Crystal & Symmetry & System & Functional & Remark & Energy of substitution [eV] \\
\hline
UFe2B6 & Immm & Se substituting for B (3-fold site), 1 in 18 & DFT (PBEsol) & - & 5.3 \\
Zn$_{2}$AgPd & Fm$\bar{3}$m & point defect Pt$_{\mathrm{Pd}}$, 1/8 substitution & HSE06 hybrid DFT & - & -0.1 \\
PdTe$_{2}$ & P$\bar{3}$m1 & point defect Sb$_{\mathrm{Pd}}$, 1/9 substitution & HSE06 hybrid DFT & doubtful: it includes the strain energy of another functional's geometry & 1.5 \\
RbCs$_{3}$S$_{2}$ & P$\bar{4}$m2 & point defect Se$_{\mathrm{S}}$, 1/16 substitution & HSE06 hybrid DFT & - & -0.2 \\
Mo$_{4}$NbTa$_{3}$ & P4/mmm & point defect Zr$_{\mathrm{Ta}}$ (site 3 of 3), 1/12 substitution & GAM & doubtful: it includes the strain energy of another functional's geometry & 0.8 \\
trigonal silver fulminate (AgNCO) & R-3 & Zn substituting for Ag, 1 in 6 & r²SCAN+D4 & doubtful: it includes the strain energy of another functional's geometry & 0.5 \\
CaB$_{12}$Sn & Fm$\bar{3}$m & point defect Al$_{\mathrm{B}}$, 1/48 substitution & DFT (PBEsol) & - & 3.1 \\
Zn$_{5}$HgSe$_{3}$Te$_{3}$ & P3m1 & point defect P$_{\mathrm{Se}}$ (site 2 of 3), 1/12 substitution & r²SCAN+rVV10+SOC & doubtful: it includes the strain energy of another functional's geometry & 1.8 \\
InPdPtLa & P$\bar{6}$m2 & point defect Ag$_{\mathrm{Pt}}$, 1/8 substitution & BLYP & doubtful: it includes the strain energy of another functional's geometry & 1.2 \\
LaNiGa3 & I4mm & Y substituting for La, 1 in 5 & HSE06 hybrid DFT & - & 0.2 \\
HgSe & P4$_{2}$/mnm & point defect Li$_{\mathrm{Hg}}$, 1/16 substitution & MS1 & doubtful: it includes the strain energy of another functional's geometry & -1.0 \\
RuLaMg & P31m & point defect Au$_{\mathrm{Ru}}$ (next to 3 La and 6 Mg), 1/9 substitution & HSE06 hybrid DFT & - & -2.1 \\
AlZnZr$_{2}$ & I4/mmm & point defect Pb$_{\mathrm{Al}}$, 1/8 substitution & HSE06 hybrid DFT & - & 0.5 \\
wolframite-type ScNbO4 & P2/c & Pb substituting for Sc, 1 in 4 & DFT (PBEsol) & - & 7.5 \\
V2MoFe & Fm-3m & Mn substituting for Fe, 1 in 8 & HSE06 hybrid DFT & - & 0.3 \\
Ga$_{4}$Pd$_{3}$PtCa$_{2}$ & C222 & point defect Cd$_{\mathrm{Ga}}$ (site 2 of 3), 1/12 substitution & optB88-vdW & doubtful: it includes the strain energy of another functional's geometry & 0.5 \\
Al$_{5}$Ni$_{2}$Zr & C2/m & point defect Sc$_{\mathrm{Zr}}$, 1/4 substitution & HSE06 hybrid DFT & doubtful: it includes the strain energy of another functional's geometry & 0.5 \\
NiCuSn2 & P-3m1 & Al substituting for Sn, 1 in 18 & SevenNet-0 (machine-learned potential) & - & -0.2 \\
Zn$_{5}$MgS$_{4}$Se$_{2}$ & P3m1 & point defect Sb$_{\mathrm{Se}}$ (next to 3 Mg and 1 Zn), 1/6 substitution & vdW-DF2 & doubtful: it includes the strain energy of another functional's geometry & 3.3 \\
Ga$_{3}$In$_{4}$As$_{3}$Sb$_{4}$ & P1 & point defect Cd$_{\mathrm{In}}$ (site 1 of 4), 1/8 substitution & r2SCAN meta-GGA & doubtful & 0.5 \\
Hf$_{3}$Ba$_{4}$S$_{10}$ & I4/mmm & point defect In$_{\mathrm{Hf}}$ (site 2 of 2), 1/6 substitution & HSE06 hybrid DFT & doubtful: it includes the strain energy of another functional's geometry & 5.2 \\
CuYOSe & P4/nmm & point defect Li$_{\mathrm{Cu}}$, 1/8 substitution & r²SCAN+D3(BJ)-ATM & - & -2.0 \\
SiC & P3m1 & point defect Ru$_{\mathrm{Si}}$ (site 5 of 5), 1/20 substitution & PET-OMat-S+D3(BJ) (machine-learned potential) & - & 4.2 \\
InNi$_{9}$Sb$_{2}$ & P4/mmm & point defect Ga$_{\mathrm{In}}$, 1/4 substitution & PET-OMat-S (machine-learned potential) & - & -0.8 \\